DFT results

4H-SiC, Ni_Si, 4H structure, defect on Si_h with net charge -1 and 3 unpaired electrons, carrier scattering not included, 1e20 defects per cm³, mean over crystal directions; PBEsol (partly with r2SCAN force constants) + T-matrix and Boltzmann transport (remark: the same calculation in r2SCAN missed its lab check on dopants that give free carriers; the defect's scattering is probably a little low; leaves out scattering by the defect's spin or reorientation; from a small supercell, whose images affect the defect strongly); reduction in lattice thermal conductivity at 300 K 52 %; Δ(1/κ) at 300 K 2.5 m K/kW
rock-salt MgO, Ga_Mg, q = +1, defect density 1×10²⁰ cm⁻³, without phonon-carrier scattering; PBEsol (partly with r2SCAN force constants) + T-matrix and Boltzmann transport (remark: the same calculation in r2SCAN missed its lab check on dopants that give free carriers; the defect's scattering is probably a little low); reduction in lattice thermal conductivity at 300 K 19 %; Δ(1/κ) at 300 K 4.2 m K/kW
zinc-blende InAs (F-43m), O_As, q = +1, defect density 1×10²⁰ cm⁻³, without phonon-carrier scattering; HSE06 (partly with r2SCAN force constants) + T-matrix and Boltzmann transport (remark: the same calculation in r2SCAN missed its lab check on dopants that give free carriers; the defect's scattering is probably a little low); reduction in lattice thermal conductivity at 300 K 64 %; Δ(1/κ) at 300 K 65 m K/kW
α-Al2O3 (R-3c), P_Al, charge state 0, defect concentration 1×10²⁰ cm⁻³, orientational average; PBEsol (partly with r2SCAN force constants) + T-matrix and Boltzmann transport (remark: the same calculation in r2SCAN missed its lab check); reduction in lattice thermal conductivity at 300 K 21 %; Δ(1/κ) at 300 K 7.2 m K/kW
ZB InP, Sb_P, 1 × 10²⁰ neutral defects per cubic centimeter; r2SCAN + T-matrix and Boltzmann transport (remark: this method missed its lab check); reduction in lattice thermal conductivity at 300 K 56 %; Δ(1/κ) at 300 K 20 m K/kW
diamond-cubic Ge (Fd-3m), V on Ge's site, charge -1, 2 unpaired electrons, no free-carrier scattering, 1e20 defects/cm³; HSE06 (partly with r2SCAN force constants) + T-matrix and Boltzmann transport (remark: the same calculation in r2SCAN missed its lab check on dopants that give free carriers; leaves out scattering by the defect's spin or reorientation; from a small supercell, whose images affect the defect strongly); reduction in lattice thermal conductivity at 300 K 39 %; Δ(1/κ) at 300 K 9.8 m K/kW
GaInZnO4 (R3m), vanadium-on-In substitution, ordered cell, q = +2, no phonon-electron scattering, n_def = 1e20 cm⁻³, isotropic average; PBEsol (partly with r2SCAN force constants) + T-matrix and Boltzmann transport (remark: the same calculation in r2SCAN missed its lab check on dopants that give free carriers; the defect's scattering is probably a little low; the change in the bonds probably reaches beyond the atoms calculated; the real, disordered material conducts heat much less well; probably a little high, from the phonon mesh); reduction in lattice thermal conductivity at 300 K 26 %; Δ(1/κ) at 300 K 15 m K/kW
zinc-blende GaAs (F-43m), H_As, off-centre H configuration, q = +2, n_def = 1 × 10^20 cm^-3, phonon–electron scattering omitted; PBEsol (partly with r2SCAN force constants) + T-matrix and Boltzmann transport (remark: the same calculation in r2SCAN missed its lab check on dopants that give free carriers; the defect's scattering is probably a little low; rough, as an atom is too loosely held to be harmonic); reduction in lattice thermal conductivity at 300 K 70 %; Δ(1/κ) at 300 K 65 m K/kW
wurtzite GaN, O_i, q = +1, S = 1/2, no electron-phonon scattering, defect density 1e20 cm⁻³, orientational average; r2SCAN + T-matrix and Boltzmann transport (remark: this method missed its lab check on dopants that give free carriers; the defect's scattering is probably a little low; leaves out scattering by the defect's spin or reorientation); reduction in lattice thermal conductivity at 300 K 44 %; Δ(1/κ) at 300 K 3.2 m K/kW
diamond (C), Mn_i, q = +1, defect density 1×10²⁰ cm⁻³, without phonon-carrier scattering; r2SCAN + T-matrix and Boltzmann transport (remark: this method missed its lab check on dopants that give free carriers; rough, as a distortion around the defect is nearly unstable); reduction in lattice thermal conductivity at 300 K 86 %; Δ(1/κ) at 300 K 2.6 m K/kW
cubic BAs (F-43m), Cr_B, q = +1, S = 2/2, without phonon–carrier scattering, n_def = 1×10²⁰ cm⁻³; r2SCAN + T-matrix and Boltzmann transport (remark: this method missed its lab check on dopants that give free carriers; leaves out scattering by the defect's spin or reorientation); reduction in lattice thermal conductivity at 300 K 91 %; Δ(1/κ) at 300 K 7.2 m K/kW
zinc-blende Ge0.5Si0.5, P_Ge, ordered model, q = +1, n_def = 1×10²⁰ cm⁻³, without phonon-carrier scattering; r2SCAN + T-matrix and Boltzmann transport (remark: this method missed its lab check on dopants that give free carriers; the real, disordered material conducts heat much less well); reduction in lattice thermal conductivity at 300 K 29 %; Δ(1/κ) at 300 K 3.2 m K/kW
BN (F-43m), Cu_i, q = -1, defect density 1×10²⁰ cm⁻³, without phonon-carrier scattering; PBEsol (partly with r2SCAN force constants) + T-matrix and Boltzmann transport (remark: the same calculation in r2SCAN missed its lab check on dopants that give free carriers; the defect's scattering is probably a little low; from a small supercell, whose images affect the defect strongly); reduction in lattice thermal conductivity at 300 K 71 %; Δ(1/κ) at 300 K 2.9 m K/kW
zinc-blende AlP (F-43m), As on P's site, neutral, 1e20 defects/cm³; HSE06 (partly with r2SCAN force constants) + T-matrix and Boltzmann transport (remark: the same calculation in r2SCAN missed its lab check); reduction in lattice thermal conductivity at 300 K 41 %; Δ(1/κ) at 300 K 6.5 m K/kW
bromellite (BeO), Mg_Be, -2 charge state, 1 × 10²⁰ defects per cm³, excluding scattering by free carriers, isotropic average; HSE06 (partly with r2SCAN force constants) + T-matrix and Boltzmann transport (remark: the same calculation in r2SCAN missed its lab check on dopants that give free carriers; the defect's scattering is probably a little low); reduction in lattice thermal conductivity at 300 K 76 %; Δ(1/κ) at 300 K 8.2 m K/kW
wurtzite AlN, As_Al, +2 charge state, 1 × 10²⁰ defects per cm³, excluding scattering by free carriers, isotropic average; PBEsol (partly with r2SCAN force constants) + T-matrix and Boltzmann transport (remark: the same calculation in r2SCAN missed its lab check on dopants that give free carriers; the defect's scattering is probably a little low); reduction in lattice thermal conductivity at 300 K 48 %; Δ(1/κ) at 300 K 2.9 m K/kW